First-principles data

* Si(100)-(2×1) with the dangling bond of every dimer atom saturated by one H, surface Si atom (bonded to 4 Si, and to Ni of the adsorbate; 1.1 Å below the adsorbate-free surface's top heavy atom) beside the adsorbed product of the step Si-H* + Ni(acac)2 → Si-Ni(acac)* + Hacac, surface concentration Γ = 0.85 nm⁻²: r2SCAN+rVV10 (remark: the product may have lower forms) shortest bond length Si-Si 2.37 Å, longest bond length Si-Si 2.44 Å, bond length Si-Ni (to the adsorbate) 2.37 Å